DFT results

tetragonal La$_{2}$CuSiAl$_{6}$ (P4mm) by PBEsol => Hill shear modulus 38.43 GPa, E$_{VRH}$ 99.99 GPa, single-crystal elastic constant C11 122.9 GPa, single-crystal elastic constant C12 51.99 GPa, single-crystal elastic constant C13 72.68 GPa, single-crystal elastic constant C33 114.8 GPa
tetragonal LaPd$_{3}$Si (P4mm) by MACE-MPA-0 (machine-learned potential) => Hill shear modulus 31.30 GPa, E$_{VRH}$ 85.46 GPa, single-crystal elastic constant C11 144.2 GPa, single-crystal elastic constant C12 62.86 GPa, single-crystal elastic constant C13 99.06 GPa, single-crystal elastic constant C33 160.8 GPa
monoclinic LuScGa$_{4}$S$_{8}$ (C2/m) by PET-MAD-S 1.6 (machine-learned potential) => Hill shear modulus 27.33 GPa, E$_{VRH}$ 72.61 GPa, ν$_{H}$ 0.328, v$_{L}$ (polycrystal) 4.969 km/s, transverse wave speed c$_{T}$ in a polycrystalline solid 2.512 km/s, Debye temperature from elastic wave velocities 305.4 K
BaPtZn2Sn (I4mm) by PET-OMat-S (machine-learned potential) => Hill shear modulus 16.09 GPa, E$_{VRH}$ 44.09 GPa, single-crystal elastic constant C11 88.84 GPa, single-crystal elastic constant C12 25.14 GPa, single-crystal elastic constant C13 52.06 GPa, single-crystal elastic constant C33 76.62 GPa
orthorhombic TiMoPt$_{2}$Al$_{4}$ (Pmmm) by PET-OMAD-S (machine-learned potential) => Hill shear modulus 62.66 GPa, E$_{VRH}$ 166.9 GPa, ν$_{H}$ 0.332, v$_{L}$ (polycrystal) 5.245 km/s, transverse wave speed c$_{T}$ in a polycrystalline solid 2.629 km/s, Debye temperature from elastic wave velocities 358.4 K
monoclinic Pt$_{2}$AgAu (P2/m) by SevenNet-0 (machine-learned potential) => Hill shear modulus 32.67 GPa, E$_{VRH}$ 92.21 GPa, ν$_{H}$ 0.411, v$_{L}$ (polycrystal) 3.537 km/s, transverse wave speed c$_{T}$ in a polycrystalline solid 1.373 km/s, Debye temperature from elastic wave velocities 181.5 K
Ba3B2Sn3O12 (P-62m) by PBEsol => Hill shear modulus 46.56 GPa, E$_{VRH}$ 125.4 GPa, single-crystal elastic constant C11 215.2 GPa, single-crystal elastic constant C12 96.64 GPa, single-crystal elastic constant C13 93.30 GPa
tetragonal LaPdAgGa$_{2}$ (I$\bar{4}$m2) by SevenNet-l3i5 (machine-learned potential) => Hill shear modulus 17.88 GPa, E$_{VRH}$ 49.98 GPa, single-crystal elastic constant C11 97.21 GPa, single-crystal elastic constant C12 67.91 GPa, single-crystal elastic constant C13 75.84 GPa, single-crystal elastic constant C33 101.6 GPa
monoclinic ordered Pb$_{2}$CdSe$_{2.5}$S$_{0.5}$ (C2/m) by SevenNet-0 (machine-learned potential) => Hill shear modulus 22.23 GPa, E$_{VRH}$ 57.95 GPa, maximum phonon frequency at Γ (simulation cell) 179.8 cm-1, ν$_{H}$ 0.304, v$_{L}$ (polycrystal) 3.250 km/s, transverse wave speed c$_{T}$ in a polycrystalline solid 1.726 km/s
trigonal Ti$_{3}$C$_{2}$N (P$\bar{3}$m1) by MACE-MPA-0 (machine-learned potential) => Hill shear modulus 200.0 GPa, E$_{VRH}$ 485.1 GPa, single-crystal elastic constant C11 549.6 GPa, single-crystal elastic constant C12 148.1 GPa, single-crystal elastic constant C13 157.0 GPa, single-crystal elastic constant C33 510.1 GPa
tetragonal ordered InP$_{0.5}$As$_{0.5}$ (I$\bar{4}$2d) by PBEsol => Hill shear modulus 28.92 GPa, E$_{VRH}$ 74.85 GPa, single-crystal elastic constant C11 85.77 GPa, single-crystal elastic constant C12 47.92 GPa, single-crystal elastic constant C13 48.06 GPa, single-crystal elastic constant C33 85.53 GPa
Cs2SI3ClBr2 (Fmm2) by PET-MAD-S 1.6 (machine-learned potential) => Hill shear modulus 5.51 GPa, E$_{VRH}$ 14.16 GPa, maximum phonon frequency at Γ (simulation cell) 287.4 cm-1, E$_{mix}$ (ref. Cs$_{2}$SCl$_{4}$Br$_{2}$ and Cs$_{2}$SI$_{4}$Br$_{2}$, both I4/mmm) 13.76 meV per atom, ν$_{H}$ 0.286, v$_{L}$ (polycrystal) 2.080 km/s